First-principles data

## α-cristobalite SiO2(101) surface with 4.9 single silanol groups per nm², C atom (in C8H8O2Ru; bonded to O and Ru; one of 2 alike) of the adsorbed product of the step Ru(chd)(CO)3 → Ru(chd)(CO)2* + CO (chd = 1,3-cyclohexadiene), coverage 0.61 per nm²
PBEsol ΔSCF on r²SCAN+rVV10 geometries results
remark: its lab check passed, but had no case like this; the product may have lower forms
C 1s binding energy (referenced to the vacuum level of the adsorbate-free surface, calibrated to one measured line): 292.06 eV

## amorphous Si3N4 surface with 4.3 NH2 and 4.3 NH groups per nm², C atom (in C6H10; bonded to 2 H and 2 C; one of 2 alike) of reacted 3-hexyne (inserted into a surface Si-N bond), coverage 0.86 per nm²
r²SCAN ΔSCF on r²SCAN+rVV10 geometries results
remark: its lab check passed, but had no case like this; one small patch, and a learned potential made the glass; the surface is metastable, as it has a lower form; other products may be lower
C 1s binding energy (referenced to the vacuum level of the adsorbate-free surface, calibrated to one measured line): 289.03 eV